{"compound": "SnAg5Mg", "space_group": "C2/c", "method": "r²SCAN", "ΔEf [eV/atom]": 0.0}
{"compound": "Na4AgBr5", "space_group": "R-3m", "method": "HSE06", "theoretical smallest valence-to-conduction band separation at the same k-point [eV]": 4.03, "theoretical band gap with SOC [eV]": 3.95}